First-principles data

Crystal & System & Theory & Remark & Result \\
\hline
the reaction NCCN* → CCN* + N* on Ru(0001) & - & harmonic transition-state theory on r2SCAN+rVV10//rev-vdW-DF2 & the same calculation in rev-vdW-DF2 missed its lab check on barriers & log10 k_f(200 °C) in s⁻¹ 7.7; log10 k_f(300 °C) in s⁻¹ 8.6; log10 k_f(400 °C) in s⁻¹ 9.3; log10(k_rev/s⁻¹) at 300 °C, per site at unit coverages -4.6 \\
the reaction MoOF* → MoO* + F* on Mo(110) & - & harmonic transition-state theory on optB88-vdW//rev-vdW-DF2 & the same calculation in rev-vdW-DF2 missed its lab check on barriers & log10 k_f(200 °C) in s⁻¹ 4.5; log10 k_f(300 °C) in s⁻¹ 5.9; log10 k_f(400 °C) in s⁻¹ 6.9; log10(k_rev/s⁻¹) at 300 °C, per site at unit coverages 10.5 \\
the reaction CH2CH(O)CHCH* + O* → CH2CH(O)CHC* + OH* on Ir(111) & - & harmonic transition-state theory on rev-vdW-DF2 & this method missed its lab check on barriers & log10 k_fwd (s⁻¹ per site, unit coverages) at 200 °C 1.8; log10 k_fwd (s⁻¹ per site, unit coverages) at 300 °C 3.8; log10 k_fwd (s⁻¹ per site, unit coverages) at 400 °C 5.2; log10(k_rev/s⁻¹) at 300 °C, per site at unit coverages 2.7 \\
the reaction Rh(C2H4)2(Cp)* → Rh(cyclo[CCHCHCHCH])(C2H4)2* + H* on Rh(111) precovered with 10.2 O per nm² & 1.57 nm² cell & harmonic transition-state theory on RPBE//rev-vdW-DF2 & includes a transfer of charge that depends on the cell, and is probably overstated; may be too fast, as any rise to the separated fragments isn't counted; the reactant is unbound in this method, so this means little & log10 k_f(200 °C) in s⁻¹ 4.8; log10 k_f(300 °C) in s⁻¹ 6.2; log10 k_f(400 °C) in s⁻¹ 7.2 \\